First-principles data

[r²SCAN] trigonal HfZr2C3 (space group P-3m1): average volume per atom = 12.9 Å3/atom
[r²SCAN] trigonal GdMg5Sb4 (space group P-3m1): ΔE_f = -0.63 eV/atom